First-principles data

fluorinated ZnO(10-10) (wurtzite) with F at 11.9 per nm², surface Zn atom (bonded to H, 2 F and 2 O; 0.9 Å below the adsorbate-free surface's top heavy atom) beside reacted B2H6 (rearranged), at a coverage of 0.75/nm²; r2SCAN on r2SCAN+rVV10 geometries (remark: the surface is metastable, as it has a lower form; other products may be lower); initial-state Bader charge of Zn (no core hole) 1.34 e; Zn Bader charge (core-hole state, incl. hole charge) 1.89 e
bare zinc-blende ZnS(110), surface Zn atom (bonded to 3 S, and to Br of the adsorbate; 0.1 Å below the adsorbate-free surface's top heavy atom) beside reacted HBr (split into Br (on Zn) and H (on S)), at a coverage of 0.82/nm²; r2SCAN on r2SCAN+rVV10 geometries (remark: other products may be lower); initial-state Bader charge of Zn (no core hole) 0.96 e; Zn Bader charge (core-hole state, incl. hole charge) 1.45 e